Computed values

TiCd6O8 in Fm-3m
functional: LDA
remark: doubtful: it includes the strain energy of another functional's geometry
E_form: -1.6 eV atom⁻¹

CsVCl6 in F-43m
functional: PBEsol
cell volume per atom: 31 A^3/atom